Computed values

- tetragonal Y2Fe (No. 139): r2SCAN+rVV10 mean Bader charge (Y) 0.98 e, mean Bader charge (Fe) -1.96 e
- tetragonal Y2Ni4GaSi3 (No. 115): DFT-r2SCAN mean Bader charge (Y) 1.75 e, mean Bader charge (Ni) -0.76 e, mean Bader charge (Ga) 0.06 e, mean Bader charge (Si) -0.17 e
- Pu2RhCu3 (R-3m): DFT-r2SCAN mean Bader charge (Pu) 1.00 e, mean Bader charge (Rh) -0.93 e, mean Bader charge (Cu) -0.36 e
- orthorhombic BaPd2Ga2Al (No. 63): DFT-r2SCAN mean Bader charge (Ba) 1.17 e, mean Bader charge (Pd) -1.18 e, mean Bader charge (Ga) -0.11 e, mean Bader charge (Al) 1.42 e
- orthorhombic LaPd3Al5 (No. 63): DFT-r2SCAN mean Bader charge (La) 1.64 e, mean Bader charge (Pd) -2.99 e, mean Bader charge (Al) 1.47 e
- Ca2NpS4 (Pbam): DFT-r2SCAN mean Bader charge (Ca) 1.54 e, mean Bader charge (Np) 2.07 e, mean Bader charge (S) -1.29 e
- orthorhombic MnPd2Au3 (No. 70): DFT-r2SCAN mean Bader charge (Mn) 1.04 e, mean Bader charge (Pd) -0.17 e, mean Bader charge (Au) -0.23 e
- CoGa2Se4 (P-3m1): r2SCAN+rVV10 mean Bader charge (Co) 0.62 e, mean Bader charge (Ga) 1.01 e, mean Bader charge (Se) -0.66 e